Calculated properties

formula  symmetry  case  theory  remark  density of states within about 0.2 eV of the Fermi level [states/eV per atom]
tetragonal SrIr2In2 (1 0 0) surface  P4/nmm  slab thickness = 4.5 Å  r2SCAN+rVV10  -  0.460
tetragonal Sc4PtIn3 (1 1 0) surface  P4/mmm  slab thickness = 9.1 Å  HSE  doubtful  0.364